r²SCAN predicts that Hf3InN2 [P6_3/mmc] has a density of 12.56 g/cm³, an energy above competing phases of 27 meV/atom, a cohesive energy of 6.60 eV/atom and a states at Fermi level of 0.39 per eV per atom.

r²SCAN predicts that Pt2Ta [Cmcm] has a density of 19.62 g/cm³, an energy above competing phases of -64 meV/atom, a cohesive energy of 7.26 eV/atom and a states at Fermi level of 0.35 per eV per atom.

r²SCAN predicts that Ni12P5 [I4/m] has a density of 7.80 g/cm³, an energy above competing phases of -2 meV/atom, a cohesive energy of 4.75 eV/atom and a states at Fermi level of 0.55 per eV per atom. In the lab, it shows a density of 7.64 g/cm³ (X-ray).

r²SCAN gives B16CrSc7 [P6/mmm] a density of 3.85 g/cm³, an energy above competing phases of 21 meV/atom, a cohesive energy of 6.27 eV/atom and a states at Fermi level of 0.24 per eV per atom.

r²SCAN predicts that RhSiZr [Pnma] has a density of 7.69 g/cm³, an energy above competing phases of -81 meV/atom, a cohesive energy of 6.43 eV/atom and a states at Fermi level of 0.61 per eV per atom.

r²SCAN predicts that ilmenite LiNbO3 has a density of 4.40 g/cm³, an energy above competing phases of 30 meV/atom and a cohesive energy of 6.06 eV/atom. In the lab, LiNbO3 (R3c) shows a density of 4700 kg/m³ (single crystal, trigonal 3m).

r2SCANh gives Cu18O36Sc17Ti [P-3m1] a density of 4.62 g/cm³ and an energy above competing phases of 18 meV/atom.

r²SCAN predicts that half-Heusler HfRuSb has a density of 10.75 g/cm³, an energy above competing phases of 58 meV/atom, a cohesive energy of 5.67 eV/atom and a states at Fermi level of 1.12 per eV per atom.